Computed values

bare TiN(100) vs. a-SiO2, σ(OH) = 4.1 nm⁻², initial uptake of MoOF4 after the inhibitor butanethiol (100 Pa; a full layer wherever it stays), under 10 Pa of precursor | transition-state theory on r2SCAN+rVV10 (no better than guessing on published processes) (remark: this method missed its lab check on sticking probabilities; first steps on ideal surfaces, not a film's selectivity; one patch of a glass that a learned potential made; the slab has a lower form; this approach missed its lab check on selectivity; uptake on TiN(100) is rough) | log10(rate on TiN(100) / rate on SiO2) at 250 °C: -10.2 | log10(rate on TiN(100) / rate on SiO2) at 400 °C: -8.3 | log10(rate on TiN(100) / rate on SiO2) at 550 °C: -7.1